Simulation summary

a-InGaZnO4 terminated by OH at an areal density of 6.9 nm⁻², band of the Ga-O stretch of O bonded to Al, Ga and In (mixed with the Al-O stretch of O bonded to Al, Ga and In; skeletal bend at In bonded to five O; one mode per cell) at the reacting site after the step O-H* + AlMe3 → O-AlMe2* + CH4, cell area 1.2 nm² by rev-vdW-DF2 (remark: not checked against measurements; one small patch, and a learned potential made the glass; the product may have lower forms) → IIR per cell (E ⊥ surface) 40 km/mol